{"formula": "fergusonite LaNbO4", "case": "point defect Re_Nb, 1 out of 4", "xc": "r²SCAN+D3(BJ)", "remark": "doubtful: the result may have an error that comes from the set-up or the analysis", "largest atomic spin magnetic moment [Bohr magnetons]": 0.964}
{"formula": "MgGaAlSe2Te2", "sg": "C2", "xc": "hybrid DFT (HSE06)", "K0 [GPa]": 34}
{"formula": "ScAuGa", "sg": "P31m", "case": "point defect Li_Au (next to 6 Ga and 3 Sc), 1 out of 9", "xc": "hybrid DFT (HSE06)", "substitutional energy [eV]": 1.01}
{"formula": "RbAg3Te2", "sg": "P-3m1", "case": "point defect Li_i⁰, supercell size: 36 atoms", "xc": "hybrid DFT (HSE06)", "theoretical largest Eg near the Fermi energy [eV]": 2.208, "theoretical HOMO-LUMO gap [eV]": 0.000}
{"formula": "Pd2NiTe6", "sg": "P-31m", "xc": "DFT-PBEsol", "K0 [GPa]": 65}
{"formula": "CoNiCu3Al5", "sg": "P4mm", "case": "(110) surface, 4.1 Å film", "xc": "HSEsol", "magnetic moment [μB/atom]": 0.17}
{"formula": "(100) CaPtCuGa2 surface", "sg": "I-4m2", "case": "6.2 Å thick", "xc": "vdW-DF-cx", "theoretical band gap [eV]": 0.00}
{"formula": "Ti2PtSiGe", "sg": "Pmc2_1", "xc": "hybrid DFT (HSE06)", "E_f [eV/atom]": -0.87}
{"formula": "La4SiAs2Se", "sg": "P2/m", "case": "point defect Sb_Si, 1 out of 4", "xc": "r²SCAN+SOC", "remark": "doubtful: the average over energy may be far from the value at the Fermi level itself, and can even change the other way", "DOS within ~0.4 eV of EF [states/eV per atom]": 0.211}
{"formula": "(10-10) La2AsTe surface", "sg": "R-3m", "case": "11.4 Å thick", "xc": "optB88-vdW", "E_vac − EF [eV]": 3.54}
{"formula": "YWN3", "sg": "Ama2", "xc": "r²SCAN+SOC", "theoretical smallest valence-to-conduction band gap at the same k-point [eV]": 2.027}
{"formula": "(0001) In2Se surface", "sg": "P6_3/mmc", "case": "22.5 Å thick", "xc": "r²SCAN+SOC", "DOS within ~0.2 eV of EF [states/eV per atom]": 0.255}